DFT results

Ta2PdS6 (tantalum palladium sulfide) [C2/m, monoclinic], V(S) defect, Wyckoff 4i, x = 0.34, y = 0, z = 0.46, growth conditions giving the defect its lowest formation energy / r²SCAN+rVV10 with HSE06 band edges (remark: further charges may be stable) / formation energy at the VBM for charge state +2: 0.92 eV / formation energy at the VBM for charge state +1: 1.16 eV / formation energy at the VBM for charge state 0: 1.45 eV
BaAl2Si2 (barium aluminum silicide) [I4/mmm, tetragonal], (101) surface plane, terminated by Si over Al / r2SCAN / Δz of surface Si (positive away from the slab center): -0.07 Å